Relaxed structures from a DFT study of the step O-SiMe3* + SiH2(NEt2)2 → O-SiH2(NEt2)* + SiMe3(NEt2) (earlier: SiMe3(NMe2) binds at O-H and loses NMe2 as HNMe2) on α-cristobalite SiO2(101) with 4.9 single silanols per nm²

They can include metastable forms, forms that only their symmetry keeps from distorting, and reference structures, such as a clean host or a free molecule. Many lattices were held, and may come from another functional. Learned potentials proposed many of the starting structures, and made any amorphous part.

A slab (4 C, 27 H, 1 N, 64 O and 33 Si atoms), relaxed in r2SCAN+rVV10 with the first 40 atoms held:
129
Lattice="12.8567 0 0 -2.0524 12.6918 0 0 0 23" pbc="T T F"
H 7.08 2.814 4.75
H 3.353 5.987 4.75
H -0.375 9.16 4.75
H 8.755 12.333 4.75
H 1.73 0.184 5.224
H 10.859 3.357 5.224
H 7.132 6.53 5.224
H 3.405 9.703 5.224
O 5.86 1.102 6.082
Si 6.589 2.542 6.105
O 2.133 4.275 6.082
Si 2.862 5.715 6.105
O 11.262 7.448 6.082
Si -0.866 8.888 6.105
O 7.535 10.621 6.082
Si 8.264 12.061 6.105
O 9.266 0.518 6.524
O 5.539 3.691 6.524
O 1.812 6.864 6.524
O 10.942 10.037 6.524
Si 2.254 0.294 6.593
O 0 2.816 6.648
Si 11.383 3.467 6.593
O 9.129 5.989 6.648
Si 7.656 6.64 6.593
O 5.402 9.162 6.648
Si 3.929 9.813 6.593
O 1.675 12.335 6.648
O 2.383 1.84 7.04
O 11.512 5.013 7.04
O 7.785 8.186 7.04
O 4.058 11.358 7.04
Si 5.232 0.017 7.095
Si 1.505 3.19 7.095
Si 10.634 6.363 7.095
Si 6.907 9.536 7.095
O 7.806 2.577 7.164
O 4.078 5.75 7.164
O 0.351 8.923 7.164
O 9.48 12.096 7.164
Si 9.109 1.72 7.604
O 10.409 2.679 7.616
Si 5.377 4.892 7.609
O 6.682 5.846 7.617
Si 1.65 8.065 7.605
O 2.954 9.02 7.617
Si 10.776 11.238 7.6
O -0.772 12.188 7.619
O 5.234 0.631 8.595
O 1.525 3.856 8.556
O 10.67 7.009 8.571
O 6.947 10.172 8.573
O 8.947 1.153 9.108
O 5.185 4.329 9.115
O 1.449 7.498 9.107
O 10.529 10.667 9.091
O 0.144 2.134 9.975
Si 0.876 3.581 9.999
O 9.202 5.336 9.962
Si 9.992 6.751 10.005
O 5.476 8.503 9.973
Si 6.268 9.919 10.008
Si 4.609 0.39 10.067
O 1.753 11.67 10.051
O -0.184 4.753 10.343
O 8.97 7.954 10.338
O 5.258 11.134 10.327
O 3.603 1.598 10.441
Si 9.424 1.372 10.643
Si 1.918 7.684 10.648
Si 11.036 10.844 10.616
Si 5.661 4.532 10.654
O -0.356 10.187 10.774
O 10.903 0.781 10.907
O 7.14 3.93 10.888
O 3.399 7.091 10.875
O 9.525 2.939 11.023
O 5.774 6.099 11.042
O -1.661 12.4 11.023
Si 12.463 1.119 11.13
O 2.059 3.654 11.09
Si 8.686 4.313 11.117
O 11.145 6.758 11.141
Si 4.942 7.48 11.119
O 2.016 9.242 11.069
O 7.42 9.927 11.144
Si 1.163 10.61 11.121
O 5.787 0.379 11.178
Si 3.336 2.764 11.543
Si -0.399 5.878 11.491
Si 8.737 9.061 11.499
Si 5.084 12.233 11.51
O 8.371 0.585 11.58
O 4.633 3.736 11.619
O 0.878 6.866 11.584
O 10.005 10.064 11.593
O -0.12 1.819 12.579
O 8.914 5.029 12.569
O 5.139 8.202 12.572
O 1.283 11.282 12.582
H 0.82 1.881 12.83
H 9.822 4.982 12.904
O -0.752 5.15 12.908
H 6.043 8.194 12.919
O 8.404 8.314 12.908
H 4.877 10.52 12.919
O 4.965 11.482 12.942
O 2.852 2.166 12.96
H -0.404 4.259 13.039
H 8.696 7.398 12.996
H 3.251 1.41 13.483
H 5.635 1.546 13.596
H -0.784 11.732 14.033
Si 0.676 11.488 14.081
H 3.258 11.969 14.492
N 3.453 0.225 14.747
C 5.677 1.37 14.674
H 0.997 10.27 14.863
H 6.727 1.248 14.95
C 4.898 0.121 15.052
H 5.296 2.262 15.178
H 1.715 1.245 15.299
C 2.671 0.968 15.756
H 3.195 1.907 15.963
H 2.986 12.584 16.117
H -0.242 12.005 16.867
C 2.416 0.206 17.05
H 1.294 12.584 17.528
H 1.873 0.836 17.759

A slab (4 C, 27 H, 1 N, 64 O and 33 Si atoms), relaxed in rev-vdW-DF2 with the first 40 atoms held:
129
Lattice="12.8567 0 0 -2.0524 12.6918 0 0 0 23" pbc="T T F"
H 7.08 2.814 4.75
H 3.353 5.987 4.75
H -0.375 9.16 4.75
H 8.755 12.333 4.75
H 1.73 0.184 5.224
H 10.859 3.357 5.224
H 7.132 6.53 5.224
H 3.405 9.703 5.224
O 5.86 1.102 6.082
Si 6.589 2.542 6.105
O 2.133 4.275 6.082
Si 2.862 5.715 6.105
O 11.262 7.448 6.082
Si -0.866 8.888 6.105
O 7.535 10.621 6.082
Si 8.264 12.061 6.105
O 9.266 0.518 6.524
O 5.539 3.691 6.524
O 1.812 6.864 6.524
O 10.942 10.037 6.524
Si 2.254 0.294 6.593
O 0 2.816 6.648
Si 11.383 3.467 6.593
O 9.129 5.989 6.648
Si 7.656 6.64 6.593
O 5.402 9.162 6.648
Si 3.929 9.813 6.593
O 1.675 12.335 6.648
O 2.383 1.84 7.04
O 11.512 5.013 7.04
O 7.785 8.186 7.04
O 4.058 11.358 7.04
Si 5.232 0.017 7.095
Si 1.505 3.19 7.095
Si 10.634 6.363 7.095
Si 6.907 9.536 7.095
O 7.806 2.577 7.164
O 4.078 5.75 7.164
O 0.351 8.923 7.164
O 9.48 12.096 7.164
Si 9.111 1.715 7.626
O 10.418 2.68 7.647
Si 5.378 4.887 7.631
O 6.691 5.847 7.648
Si 1.651 8.06 7.628
O 2.963 9.02 7.649
Si 10.776 11.234 7.623
O -0.763 12.188 7.65
O 5.238 0.641 8.608
O 1.526 3.868 8.566
O 10.671 7.018 8.583
O 6.949 10.183 8.584
O 8.933 1.137 9.138
O 5.171 4.315 9.147
O 1.438 7.484 9.139
O 10.513 10.657 9.123
O 0.14 2.118 9.989
Si 0.861 3.586 10.013
O 9.194 5.325 9.985
Si 9.978 6.757 10.023
O 5.476 8.488 9.992
Si 6.256 9.925 10.023
Si 4.596 0.392 10.084
O 1.751 11.652 10.059
O -0.224 4.756 10.348
O 8.934 7.962 10.348
O 5.22 11.138 10.333
O 3.562 1.599 10.448
Si 9.428 1.35 10.683
Si 5.664 4.508 10.696
Si 1.923 7.662 10.69
Si 11.041 10.824 10.656
O -0.35 10.135 10.8
O 10.91 0.729 10.942
O 7.146 3.876 10.923
O 3.408 7.043 10.913
O 9.563 2.926 11.072
O 2.042 3.686 11.122
O 5.812 6.082 11.095
O 2.05 9.227 11.125
O -1.623 12.386 11.078
O 5.764 0.403 11.225
Si 12.473 1.106 11.172
Si 8.694 4.297 11.16
O 11.128 6.787 11.181
Si 4.954 7.464 11.163
O 7.405 9.964 11.18
Si 1.171 10.595 11.157
Si -0.424 5.87 11.526
Si 8.713 9.061 11.536
Si 5.058 12.224 11.548
O 8.365 0.571 11.636
Si 3.308 2.759 11.578
O 0.876 6.848 11.643
O 4.629 3.718 11.679
O 10.005 10.05 11.655
O -0.118 1.833 12.624
O 8.914 5.027 12.622
O 5.151 8.207 12.622
O 1.279 11.297 12.617
H 0.839 1.902 12.87
O -0.803 5.115 12.939
O 8.342 8.294 12.943
H 4.872 10.471 12.943
O 2.791 2.146 12.992
H -0.474 4.201 13.046
H 9.836 4.983 12.956
H 8.638 7.366 13.026
H 6.068 8.187 12.969
O 4.922 11.447 12.979
H 3.204 1.393 13.539
H 5.593 1.713 13.71
Si 0.708 11.458 14.151
H -0.773 11.631 14.151
H 3.291 12.068 14.492
N 3.443 0.241 14.803
C 5.636 1.48 14.786
H 1.129 10.247 14.917
C 4.899 0.181 15.1
H 6.697 1.377 15.062
H 5.225 2.339 15.339
H 1.646 1.162 15.384
C 2.636 0.951 15.825
H 3.106 1.934 16.008
H 3.004 12.592 16.159
H -0.143 11.944 16.99
C 2.458 0.197 17.142
H 1.37 12.651 17.616
H 1.879 0.808 17.853

A slab (4 C, 27 H, 1 N, 64 O and 33 Si atoms), relaxed in PBEsol with the first 40 atoms held:
129
Lattice="12.8567 0 0 -2.0524 12.6918 0 0 0 23" pbc="T T F"
H 7.08 2.814 4.75
H 3.353 5.987 4.75
H -0.375 9.16 4.75
H 8.755 12.333 4.75
H 1.73 0.184 5.224
H 10.859 3.357 5.224
H 7.132 6.53 5.224
H 3.405 9.703 5.224
O 5.86 1.102 6.082
Si 6.589 2.542 6.105
O 2.133 4.275 6.082
Si 2.862 5.715 6.105
O 11.262 7.448 6.082
Si -0.866 8.888 6.105
O 7.535 10.621 6.082
Si 8.264 12.061 6.105
O 9.266 0.518 6.524
O 5.539 3.691 6.524
O 1.812 6.864 6.524
O 10.942 10.037 6.524
Si 2.254 0.294 6.593
O 0 2.816 6.648
Si 11.383 3.467 6.593
O 9.129 5.989 6.648
Si 7.656 6.64 6.593
O 5.402 9.162 6.648
Si 3.929 9.813 6.593
O 1.675 12.335 6.648
O 2.383 1.84 7.04
O 11.512 5.013 7.04
O 7.785 8.186 7.04
O 4.058 11.358 7.04
Si 5.232 0.017 7.095
Si 1.505 3.19 7.095
Si 10.634 6.363 7.095
Si 6.907 9.536 7.095
O 7.806 2.577 7.164
O 4.078 5.75 7.164
O 0.351 8.923 7.164
O 9.48 12.096 7.164
Si 9.113 1.719 7.62
O 10.417 2.681 7.635
Si 5.379 4.89 7.627
O 6.688 5.847 7.636
Si 1.653 8.063 7.623
O 2.961 9.022 7.637
Si 10.778 11.237 7.618
O -0.764 12.187 7.638
O 5.227 0.617 8.613
O 1.528 3.864 8.562
O 10.674 7.011 8.58
O 6.945 10.17 8.584
O 8.954 1.167 9.142
O 1.457 7.508 9.142
O 10.522 10.686 9.126
O 5.19 4.338 9.15
O 0.146 2.123 9.984
Si 0.868 3.585 10.007
O 9.173 5.342 9.974
Si 9.977 6.757 10.015
O 5.44 8.511 9.992
Si 6.249 9.926 10.022
Si 4.6 0.397 10.097
O 1.732 11.676 10.113
O -0.214 4.755 10.332
O 8.952 7.973 10.328
O 5.241 11.157 10.328
O 3.592 1.62 10.451
Si 9.419 1.394 10.691
Si 5.645 4.547 10.706
Si 1.898 7.689 10.703
Si 11.011 10.857 10.669
O -0.381 10.185 10.843
O 10.902 0.81 10.989
O 7.127 3.945 10.981
O 3.384 7.102 10.974
O 9.518 2.964 11.089
O 2.048 3.691 11.108
O 5.766 6.118 11.102
O -1.674 12.41 11.111
O 5.778 0.406 11.221
Si 12.471 1.152 11.192
Si 8.68 4.347 11.175
O 11.125 6.774 11.168
Si 4.935 7.509 11.183
O 1.992 9.246 11.151
O 7.394 9.944 11.176
Si 1.138 10.623 11.199
Si -0.429 5.86 11.509
Si 8.707 9.052 11.522
Si 5.073 12.237 11.541
O 8.366 0.592 11.629
Si 3.309 2.77 11.577
O 0.855 6.849 11.633
O 9.975 10.065 11.649
O 4.615 3.746 11.68
O -0.067 1.902 12.617
O 8.955 5.099 12.613
O 5.191 8.255 12.626
O 1.263 11.298 12.667
H 0.906 1.966 12.829
O -0.819 5.091 12.908
H 9.897 5.058 12.899
H 6.129 8.236 12.919
O 8.339 8.262 12.912
H 4.92 10.486 12.933
O 2.778 2.156 12.98
H -0.509 4.164 12.982
H 8.617 7.322 12.956
O 4.934 11.464 12.97
H 3.183 1.405 13.577
H 5.436 2.17 14.048
Si 0.758 11.509 14.209
H -0.731 11.62 14.279
H 3.328 12.359 14.309
N 3.449 0.351 14.779
C 5.56 1.683 15.03
H 1.276 10.364 15.022
C 4.901 0.317 15.065
H 6.641 1.574 15.214
H 1.605 1.097 15.419
C 2.633 1.016 15.816
H 5.161 2.364 15.8
H 2.999 2.053 15.927
H 3.031 12.525 16.047
H 0.137 11.987 17.081
C 2.608 0.314 17.164
H 3.614 0.232 17.609
H 1.978 0.875 17.874
